DFT results

ωB97M-V//r2SCAN+rVV10 run on Si(OH)(OtBu)3 adsorbed on α-cristobalite SiO2(101) with 4.9 single silanols per nm², coverage 0.61 × 10¹⁴ cm⁻², molecular state (remark: the same calculation in r2SCAN+rVV10 missed its lab check) finished: adsorption energy, defined as E(adsorbate/surface) − E(surface) − E(free adsorbate) = -1.55 eV
ωB97M-V//r2SCAN+rVV10 run on HI on Si(100)-(2×1) bearing an OH–H pair on every dimer in the same-side (non-alternating) arrangement along the row, coverage 0.85 × 10¹⁴ cm⁻², molecular state (remark: not checked against measurements; at best metastable, as a reacted form is lower in r2SCAN+rVV10) finished: adsorption energy, defined as E(adsorbate/surface) − E(surface) − E(free adsorbate) = -0.32 eV
HSE06-D3//r2SCAN+rVV10 run on clean monoclinic HfO₂(-111) substrate after SiCl₄ adsorption, coverage 0.76 × 10¹⁴ cm⁻², molecular state (remark: not checked against measurements; at best metastable, as a reacted form is lower in r2SCAN+rVV10) finished: adsorption energy, defined as E(adsorbate/surface) − E(surface) − E(free adsorbate) = -2.06 eV
HSE06-D3//r2SCAN+rVV10 run on Si(OMe)4 adsorbed on hydroxylated α-Al2O3(0001), with 15.3 bridging OH per nm², coverage 0.73 × 10¹⁴ cm⁻², molecular state (remark: not checked against measurements) finished: adsorption energy, defined as E(adsorbate/surface) − E(surface) − E(free adsorbate) = -0.89 eV
vdW-DF2 run on SiF₄ on the Ru(0001) surface covered by one monolayer of H occupying fcc threefold hollows, coverage 0.99 × 10¹⁴ cm⁻², molecular state (remark: not checked against measurements) finished: adsorption energy, defined as E(adsorbate/surface) − E(surface) − E(free adsorbate) = -0.22 eV
vdW-DF2 run on tricarbonyl(2,3-dimethylbutadiene)ruthenium adsorbed on Mo(110), with half a layer of O in threefold hollows (2×1), coverage 0.89 × 10¹⁴ cm⁻², molecular state (remark: not checked against measurements; at best metastable, as a reacted form is lower in r2SCAN+rVV10) finished: adsorption energy, defined as E(adsorbate/surface) − E(surface) − E(free adsorbate) = -0.12 eV